First-principles data

* orthorhombic zirconium aluminum carbide Zr₄AlC₂ (No. 63): r²SCAN lightness in the CIE L*a*b* color space 72, CIELAB red-green coordinate a* -2, CIE b* 0.00, C*ab 2
* rhombohedral Ti-V-Mo compound Ti₄V₂Mo (No. 166): r²SCAN lightness in the CIE L*a*b* color space 77, CIELAB red-green coordinate a* 2, CIE b* 3, C*ab 3
* orthorhombic yttrium rhodium iridium silicide Y₂RhIrSi₂ (No. 26): r²SCAN lightness in the CIE L*a*b* color space 72, CIELAB red-green coordinate a* -4, CIE b* 1, C*ab 4
* hexagonal V₄SiC₂P (No. 187): r²SCAN lightness in the CIE L*a*b* color space 76, CIELAB red-green coordinate a* 1, CIE b* 7, C*ab 7
* tetragonal Ba-Ag-Ga-Sn compound Ba₂AgGa₄Sn₃ (No. 115): r²SCAN lightness in the CIE L*a*b* color space 79, CIELAB red-green coordinate a* 0.00, CIE b* -2, C*ab 2
* tetragonal Y-Ag-Zn-Al compound Y₂AgZn₃Al₄ (No. 115): r²SCAN lightness in the CIE L*a*b* color space 79, CIELAB red-green coordinate a* -1, CIE b* 0.00, C*ab 1
* tetragonal barium nickel gallium germanide Ba₂Ni₄Ga₃Ge (No. 115): r²SCAN lightness in the CIE L*a*b* color space 78, CIELAB red-green coordinate a* 0.00, CIE b* 10, C*ab 10
* tetragonal PrB₂C₂ (No. 127): r²SCAN lightness in the CIE L*a*b* color space 57, CIELAB red-green coordinate a* 10, CIE b* 2, C*ab 10
* trigonal V₆C₂N (No. 164): r²SCAN lightness in the CIE L*a*b* color space 80, CIELAB red-green coordinate a* -1, CIE b* 1, C*ab 1
* tetragonal Sr-Pd-Pt-In compound Sr₂PdPt₃In₄ (No. 115): r²SCAN lightness in the CIE L*a*b* color space 84, CIELAB red-green coordinate a* -4, CIE b* 12, C*ab 13
* tetragonal Ti-Zn-Ga compound Ti₄ZnGa₁₁ (No. 99): r²SCAN lightness in the CIE L*a*b* color space 80, CIELAB red-green coordinate a* -1, CIE b* 1, C*ab 1
* Co2Pd4As3 (Amm2): r²SCAN lightness in the CIE L*a*b* color space 78, CIELAB red-green coordinate a* -1, CIE b* 1, C*ab 2
* tetragonal Rh-Zn-Al compound Rh₂ZnAl (No. 123): r²SCAN lightness in the CIE L*a*b* color space 75, CIELAB red-green coordinate a* 1, CIE b* -1, C*ab 1
* monoclinic Ba-Rh-Pd compound Ba₂RhPd (No. 11): r²SCAN lightness in the CIE L*a*b* color space 73, CIELAB red-green coordinate a* 2, CIE b* -1, C*ab 2
* Ba2ZnAl7 (P-4m2): r²SCAN lightness in the CIE L*a*b* color space 82, CIELAB red-green coordinate a* 0.00, CIE b* -2, C*ab 2
* MgTa2Ru5B2 (P4/mbm): r²SCAN lightness in the CIE L*a*b* color space 78, CIELAB red-green coordinate a* -2, CIE b* 0.00, C*ab 2